First-principles data

## BaCu2O2 in I4_1/amd, substitutional Zr impurity at the Cu site, 1-in-12 replacement
DFT (LDA) results
remark: doubtful: it includes the strain energy of another functional's geometry
substitution energy E_sub: 0.2 eV

## GaTiZnZr(100) surface in I-4m2, 8.3 Å slab
vdW-DF2 results
theoretical bandgap: 0.0 eV

## Fe2PdRh in P4/mmm, neutral missing Pd atom, 32 atoms per supercell, pure elements as reference
DFT-PBEsol results
ΔE_f: 2.3 eV

## Ni2Ta5V in P-4m2
DFT-HSE06 results
electronic density of states near the Fermi level (within about 0.4 eV): 0.756 states/eV per atom

## cobalt sulfarsenide in Pmn2_1, substitutional Cl impurity at the S site, 1-in-8 replacement
DFT-PBEsol results
substitution energy E_sub: 1.0 eV

## CaIr2Zn4(101) surface in I4/mmm, 4.1 Å slab
HSEsol results
WF: 4.5 eV

## TaRh2 in Cmmm, (100) surface, 5.8 Å film
BEEF-vdW results
theoretical bandgap: 0.0 eV

## delta-AuSn in P63/mmc, Cd substituting for Au, 1 in 16
DFT-r2SCAN results
substitution energy E_sub: 0.5 eV